First-principles data

We ran Meep, on r2SCAN on CoIr2 in Immm and found that its contrast of the reticle's dense line/space pattern is 92.9 % and its mask-induced best-focus difference between two pitches is 13.2 nm.

We ran Meep, on r2SCAN+rVV10 on Ca3Pt2Bi3 in Cmcm and found that its contrast of the reticle's dense line/space pattern is 94.2 % and its mask-induced best-focus difference between two pitches is 8.0 nm.

We ran Meep, on r2SCAN on TbAgSb$_{2}$ in P4/nmm and found that its contrast of the reticle's dense line/space pattern is 92.8 % and its mask-induced best-focus difference between two pitches is 11.0 nm.

When CaTiAs2 in R-3m is calculated with Meep, on r2SCAN, the contrast of the reticle's dense line/space pattern is 95.9 % and the mask-induced best-focus difference between two pitches is 7.0 nm.

When ZrTiN$_{2}$ in R-3m is calculated with Meep, on r2SCAN, the contrast of the reticle's dense line/space pattern is 98.7 % and the mask-induced best-focus difference between two pitches is 6.5 nm.

We ran Meep, on r2SCAN on Mg$_{2}$AgIn in Fm-3m and found that its contrast of the reticle's dense line/space pattern is 95.7 % and its mask-induced best-focus difference between two pitches is 21.2 nm.

When Hf$_{2}$Ni$_{2}$Si$_{3}$ in C2/m is calculated with Meep, on r2SCAN, the contrast of the reticle's dense line/space pattern is 94.0 % and the mask-induced best-focus difference between two pitches is 7.0 nm.

When Ga4BiAs3 in P-43m is calculated with Meep, on r2SCAN+rVV10, the contrast of the reticle's dense line/space pattern is 91.7 % and the mask-induced best-focus difference between two pitches is 12.0 nm.

When AuTl3Bi in P42/mnm is calculated with Meep, on r2SCAN, the contrast of the reticle's dense line/space pattern is 93.7 % and the mask-induced best-focus difference between two pitches is 16.8 nm.

When Co3InSn2 in P6/mmm is calculated with Meep, on r2SCAN+rVV10, the contrast of the reticle's dense line/space pattern is 92.0 % and the mask-induced best-focus difference between two pitches is 9.8 nm.

When Fe$_{2}$Co$_{3}$Si in P-3m1 is calculated with Meep, on r2SCAN, the contrast of the reticle's dense line/space pattern is 97.7 % and the mask-induced best-focus difference between two pitches is 5.6 nm.

When Ti$_{3}$SnO in Cmcm is calculated with Meep, on r2SCAN, the contrast of the reticle's dense line/space pattern is 94.1 % and the mask-induced best-focus difference between two pitches is 8.8 nm.

We ran Meep, on r2SCAN on marcasite-type RuN$_{2}$ and found that its contrast of the reticle's dense line/space pattern is 93.5 % and its mask-induced best-focus difference between two pitches is 12.2 nm.

When MnPt in P4/mmm is calculated with Meep, on r2SCAN, the contrast of the reticle's dense line/space pattern is 94.2 % and the mask-induced best-focus difference between two pitches is 8.6 nm.

When CaCu4In in F-43m is calculated with Meep, on r2SCAN, the contrast of the reticle's dense line/space pattern is 93.1 % and the mask-induced best-focus difference between two pitches is 12.5 nm.

We ran Meep, on r2SCAN on Ni$_{21}$Ga$_{2}$B$_{6}$ in Fm-3m and found that its contrast of the reticle's dense line/space pattern is 94.5 % and its mask-induced best-focus difference between two pitches is 8.6 nm.